At the HSE06 on r2SCAN geometries level, substitutional Cd on the Zn site at a perfect screw dislocation in zinc telluride (space group F-43m, No. 216) (b = 1/2⟨110⟩, ξ ∥ ⟨110⟩, lowest-energy core among those found, 17.3 Å of line per defect) (remark: the same calculation in r2SCAN missed its lab check in Si) shows a segregation energy to the dislocation for charge state 0, sign chosen so that positive means attraction of 0.20 eV.
At the rev-vdW-DF2 level, an ordered monolayer of the thiol C11H25NS (R-SH → RS* + ½ H2, R = 11-aminoundecyl) on bare RuAl(110) (3.19 molecules per nm², 2 per cell) (remark: this kind of calculation missed its lab check; r2SCAN+rVV10's magnetism here may be an artefact; such changes were mostly too negative) shows a Φ_coated − Φ_uncoated of -1.00 eV.